Calculated properties

DD-PBE0 on HSE06 geometries gives the Ga-C pair (Ga_Al–C_O) in alpha-aluminium oxide (charge 0, spin 1, about C1 symmetry, nucleus: Al with 5 O at 1.82 to 2.05 Å and 1 C at 2.13 Å, 2.13 Å from the atom with the most spin) a quadrupole coupling eQVzz/h of ²⁷Al of 3.40 MHz and a net spin on the atom (in its Voronoi cell) of 0.067 electrons.
r²SCAN on HSE06 geometries predicts that Ca on Al's site next to Zn on Al's site in wurtzite AlN in P63mc (charge +1, spin 3/2, about Cs symmetry, nucleus: Al with 4 N at 1.86 to 1.90 Å, 1.9 Å from the atom with the most spin, mean of 2 alike, the lower in isotropic coupling's size of 2 such) (remark: a state with opposed spins is lower; the ground state is unsure) has a quadrupole coupling eQVzz/h of ²⁷Al of 5.77 MHz and a net spin on the atom (in its Voronoi cell) of -0.005 electrons.